Pt<sub>2</sub>Cr (Immm)
functional: PBEsol
remark: not the ground state; doubtful
N(E) within ~0.2 eV of E<sub>F</sub>: 0.857 states/eV per atom
average Fermi velocity: 3.686 10⁵ m/s
Hill shear modulus: 151.9 GPa
aggregate Young's modulus Y (VRH): 388.7 GPa
ν<sub>H</sub>: 0.280
polycrystalline longitudinal sound velocity: 5.279 km s⁻¹

Al<sub>4</sub>Ni (R-3m)
functional: HSE06
N(E) within ~0.2 eV of E<sub>F</sub>: 0.306 states/eV per atom

W<sub>5</sub>V<sub>3</sub> (Im-3m)
functional: HSE06
N(E) within ~0.2 eV of E<sub>F</sub>: 0.525 states/eV per atom

PtCo<sub>3</sub>N (Pm-3m), -2% biaxial strain in the (001) plane
functional: r2SCAN+rVV10
N(E) within ~0.2 eV of E<sub>F</sub>: 0.762 states/eV per atom
spin polarization near E<sub>F</sub>: -79.52 %
maximum site-projected spin moment: 1.808 Bohr magnetons

InPd<sub>2</sub>Ca<sub>2</sub> (Immm), on the lattice of Ca2Pd2Ag
functional: r²SCAN
N(E) within ~0.2 eV of E<sub>F</sub>: 0.541 states/eV per atom
free-carrier plasma energy averaged over all directions: 5.241 eV
bulk resistivity × MFP, directional mean: 12.56 10⁻¹⁶ Ω m²

W2Ru (P4/mmm), on the lattice of Ta2Ru
functional: WC
N(E) within ~0.2 eV of E<sub>F</sub>: 1.417 states/eV per atom

Ba2Al6BiSb (Amm2)
functional: rMS-RPBEl
N(E) within ~0.2 eV of E<sub>F</sub>: 0.345 states/eV per atom

Ga<sub>2</sub>Ir<sub>3</sub>Sr (P6/mmm)
functional: MS1
remark: doubtful
N(E) within ~0.2 eV of E<sub>F</sub>: 0.526 states/eV per atom

PtIrW<sub>2</sub> (P4/mmm)
functional: HSE06
N(E) within ~0.2 eV of E<sub>F</sub>: 0.457 states/eV per atom
average Fermi velocity: 6.046 10⁵ m/s

Cu3Au-type Pt<sub>3</sub>Mn, +0.8% biaxial strain in the (110) plane
functional: r²SCAN
N(E) within ~0.2 eV of E<sub>F</sub>: 0.716 states/eV per atom
average Fermi velocity: 4.724 10⁵ m/s
spin polarization near E<sub>F</sub>: 20.35 %
maximum site-projected spin moment: 4.143 Bohr magnetons
elastic strain energy: 2.351 meV atom⁻¹
mean in-plane stress σ<sub>∥</sub> (positive = tensile): 3.072 GPa
observed: unstrained Pt3Mn (Pm-3m): ordered moment = 3.6 μB (for Mn)

AlMoB<sub>4</sub> (P6/mmm), -1.6% uniaxial strain along [1-100]
functional: PBEsol
N(E) within ~0.2 eV of E<sub>F</sub>: 0.371 states/eV per atom
elastic strain energy: 3.791 meV atom⁻¹
uniaxial stress (tension positive): -8.961 GPa

Zr<sub>2</sub>CAs (P6<sub>3</sub>/mmc), on the lattice of Ti2CAs
functional: LDA
N(E) within ~0.2 eV of E<sub>F</sub>: 0.445 states/eV per atom

Nb3VC2N2 (R-3m)
functional: HISS
N(E) within ~0.2 eV of E<sub>F</sub>: 0.382 states/eV per atom

Ga<sub>2</sub>Zr (P6/mmm)
functional: HSE06
N(E) within ~0.2 eV of E<sub>F</sub>: 0.163 states/eV per atom

OsLi<sub>2</sub>Cl<sub>6</sub> (R-3)
functional: rVV10
N(E) within ~0.2 eV of E<sub>F</sub>: 0.635 states/eV per atom
spin polarization near E<sub>F</sub>: -99.97 %
Hill shear modulus: 11.48 GPa
aggregate Young's modulus Y (VRH): 29.23 GPa
single-crystal elastic constant C11: 50.98 GPa
single-crystal elastic constant C12: 15.63 GPa

Fe<sub>2</sub>Sr<sub>2</sub>OS<sub>2</sub>H<sub>2</sub> (I4/mmm)
functional: TM
N(E) within ~0.2 eV of E<sub>F</sub>: 0.397 states/eV per atom
spin polarization near E<sub>F</sub>: -17.86 %
maximum site-projected spin moment: 3.336 Bohr magnetons

InSc<sub>2</sub>YN (P4/mmm)
functional: PBEsol
N(E) within ~0.2 eV of E<sub>F</sub>: 0.456 states/eV per atom
Hill shear modulus: 79.69 GPa
aggregate Young's modulus Y (VRH): 191.3 GPa
single-crystal elastic constant C11: 208.7 GPa
single-crystal elastic constant C12: 67.36 GPa
single-crystal elastic constant C13: 44.07 GPa

3R-niobium(IV) sulfide (R3m), +1.5% shear strain between [11-20] and [1-100]
functional: r2SCAN+D3(BJ)
N(E) within ~0.2 eV of E<sub>F</sub>: 0.918 states/eV per atom
average Fermi velocity: 2.198 10⁵ m/s
elastic strain energy: 0.819 meV atom⁻¹
shear stress component: 0.895 GPa

AuVHf<sub>2</sub> (P4/mmm)
functional: HSE12s
N(E) within ~0.2 eV of E<sub>F</sub>: 0.766 states/eV per atom
average Fermi velocity: 3.920 10⁵ m/s
Hill shear modulus: 40.92 GPa
aggregate Young's modulus Y (VRH): 111.9 GPa
single-crystal elastic constant C11: 190.3 GPa
single-crystal elastic constant C12: 124.5 GPa

LiPt<sub>2</sub>Ru (P4/mmm)
functional: r²SCAN
N(E) within ~0.2 eV of E<sub>F</sub>: 0.874 states/eV per atom
average Fermi velocity: 4.078 10⁵ m/s
free-carrier plasma energy averaged over all directions: 6.382 eV
bare in-plane plasma frequency ω<sub>p</sub>,ab: 7.353 eV
c-axis Drude plasma frequency: 3.749 eV
bulk resistivity × MFP, directional mean: 6.793 10⁻¹⁶ Ω m²

Ta2NbIr (Ama2)
functional: HSE06
N(E) within ~0.2 eV of E<sub>F</sub>: 0.259 states/eV per atom

Ni<sub>5</sub>Ta (Cmmm)
functional: HSE06
N(E) within ~0.2 eV of E<sub>F</sub>: 0.421 states/eV per atom

RuW<sub>2</sub>TiN<sub>2</sub> (Imm2)
functional: HSE06
N(E) within ~0.2 eV of E<sub>F</sub>: 0.198 states/eV per atom

PbGa<sub>2</sub>PdCa (I4mm)
functional: PBEsol
N(E) within ~0.2 eV of E<sub>F</sub>: 0.345 states/eV per atom